Task: estimate the DD-RSH-CAM result for Ar(i) in macedonite (PbTiO3) (remark: the guest may have taken a host atom's site; this charge state isn't settled).
Answer: nearest-neighbour Ar–Ti distance, charge state +4 2.53 Å, nearest-neighbour Ar–Ti distance, charge state +3 2.54 Å, nearest-neighbour Ar–O distance, charge state +2 2.54 Å and nearest-neighbour Ar–O distance, charge state 0 2.49 Å